Calculated properties

| compound | symmetry | case | theory | calculated min. direct gap [eV] |
|---|---|---|---|---|
| Cd3ZnS2Te2 | Pmm2 | - | HSE | 1.509 |
| C2H2N6O4 | No. 14 | at a pressure of 6 GPa | HSE06+D3(BJ) | 4.619 |